First-principles data

OFR2 gives the (100) surface of NiAgZn4 in C2/m (8.6 Å film) (remark: doubtful: it includes the strain energy of another functional's geometry) a surface energy per unit area of 1.00 J/m². HSE06 gives HfNbV2C4 in R3m an electronic DOS in a window of about ±0.4 eV centered on the Fermi energy of 0.273 states/eV per atom. r²SCAN gives Sc2NiPtCu2Sn2 in P-4m2 a density of 9.021 g/cm3, an average nearest-neighbor distance of 2.742 angstrom, a mean nearest-neighbour (NN) distance of platinum for a coordination number of 8 of 2.804 angstrom and a mean nearest-neighbour (NN) distance of nickel for a coordination number of 8 of 2.731 angstrom. HSE06 predicts that a Mg2NiGa3(010) slab in Cmcm (12.7 Å film) has a work function Φ of 3.94 eV. GGA-PBEsol predicts that the point defect Cl_{Au} (q = 0) in Fr4AuCl3 in Cmmm (32-atom cell, from the pure elements) has a ΔE_f of -3.76 eV. r²SCAN gives a Zr3Mn2Au(110) slab in P4/mmm (6.7 Å film) (remark: doubtful) a surface energy per unit area of 1.24 J/m². HISS gives a MnFe7(100) slab in I4/mmm (5.9 Å film) (remark: doubtful: it includes the strain energy of another functional's geometry) a surface energy per unit area of 1.86 J/m². r²SCAN predicts that the point defect v_{V} (q = 0) in VRu2Zn in Fm-3m (32-atom cell) has an electronic DOS in a window of about ±0.4 eV centered on the Fermi energy of 0.836 states/eV per atom. GGA-PBEsol predicts that a (001)-cut slab of Au2Ag8Zn (about 12 Å thick (on the ordered crystal's own axes), with Mg for the outermost Ag) has an electronic DOS in a window of about ±0.2 eV centered on the Fermi energy of 0.315 states/eV per atom. MACE-MPA-0 (machine-learned potential) predicts that Sc6Pb2S in P-3m1 has an incompressibility of 66 GPa. WC predicts that a Pb4SnS4Te(11-20) slab in R3m (8.5 Å film) (remark: doubtful: it includes the strain energy of another functional's geometry) has a surface energy per unit area of 0.34 J/m². LDA predicts that a lithium hexafluoroplumbate(11-20) slab in P-31m (10.1 Å film) has a calculated minimum direct band gap of 0.390 eV. GGA-PBEsol predicts that SrPd2Ga in Pmmn has a mean atomic volume of 21.4 Å^3/atom. r²SCAN gives a Sc3IrO(10-10) slab in R-3c (5.3 Å film) a work function Φ of 3.11 eV. r2SCAN+rVV10 predicts that a neutral Co vacancy in Nb2IrCo3 in P63/mmc (36-atom cell, from the pure elements) (remark: doubtful: the cells may be in different spin or electronic states, so their differences needn't come from the stated change) has a ΔE_f of 0.57 eV. GGA-PBEsol gives a NiAg2Zn5(100) slab in I4/mmm (6.0 Å film) a calculated VBM–CBM gap of 0.00 eV. GGA-PBEsol gives a Ti8Nb(001) slab in I4/mmm (8.0 Å film) an electronic DOS in a window of about ±0.2 eV centered on the Fermi energy of 1.991 states/eV per atom. vdW-DF2 predicts that Mg6W3O14N in Cm (middle pair) has a calculated largest spacing between adjacent energy levels near the Fermi level of 1.971 eV and a calculated highest occupied to lowest unoccupied eigenvalue gap of 1.971 eV. r²SCAN gives the point defect H_{i} (q = 0) in AuZn in P2_13 (32-atom cell, Zn-rich) a ΔE_f of 0.98 eV. HSE06 predicts that the point defect V_{Y} (q = 0) (14-fold site) in Y6NiSn2 in P-62m (27-atom cell) has an electronic DOS in a window of about ±0.4 eV centered on the Fermi energy of 0.813 states/eV per atom. r2SCAN+rVV10 gives Zr6FeAs2 in P31m an electronic DOS in a window of about ±0.4 eV centered on the Fermi energy of 0.860 states/eV per atom. LAK gives Ti3Nb2Al2 in R-3m an electronic DOS in a window of about ±0.4 eV centered on the Fermi energy of 0.937 states/eV per atom. MS1 gives the point defect Gd_{Y} in AlB2-type yttrium diboride in P6/mmm (1 in 18) an electronic DOS in a window of about ±0.4 eV centered on the Fermi energy of 0.312 states/eV per atom, a spin polarization near the Fermi level of -1.22 %, a total spin magnetic moment of the cell of 7.696 μ_B and a largest local spin magnetic moment μ_spin of 6.933 μ_B. HSE06 predicts that the (100) surface of BeZn2Te3 in Imm2 (10.4 Å film) has an ionization potential (IP) of 5.72 eV. MACE-MPA-0+D3(BJ) (machine-learned potential) gives IrSbTe in P2_13 a formation energy per atom of -0.46 eV/atom. HSE06 predicts that the point defect Si_{Al} in ordered In0.75Al0.25As0.5Sb0.5 in C2 (1 in 5) (remark: doubtful) has a ΔE_sub of 1.50 eV. GGA-PBEsol gives the point defect Mn_{Si} in sinoite (disilicon dinitride oxide) (1 in 16) (remark: doubtful) a calculated largest spacing between adjacent energy levels near the Fermi level of 1.639 eV. GGA-PBEsol gives Hf4VN4 in I4/m a second-order elastic constant C33 of 549.6 GPa, a second-order elastic constant C44 of 125.5 GPa, a Poisson's ratio (Voigt–Reuss–Hill average) of 0.248, a polycrystalline longitudinal elastic wave velocity v_l of 5.868 km s⁻¹, a transverse wave speed c_T in a polycrystalline solid of 3.397 km s⁻¹ and a Θ_D (elastic) of 491.3 K. r²SCAN predicts that Sr4Mg2In6Al7Cd in Amm2 (middle pair) has a shortest Cd···Cd pair distance d_min of 4.606 angstrom. r²SCAN predicts that the point defect La_{Y} in Y4ScSe4 in I4/m (1 in 16) has a ΔE_sub of -0.17 eV. r²SCAN predicts that the point defect Ca_{Mg} (site 1 of 2) in Mg3WPt12 in P4/mmm (1 in 6) has an electronic DOS in a window of about ±0.4 eV centered on the Fermi energy of 0.644 states/eV per atom. r²SCAN gives the point defect V_{Ge} (q = 0) (site 3 of 8) in Sn3Ge4 in Cm (42-atom cell, Ge-rich) a ΔE_f of 1.90 eV.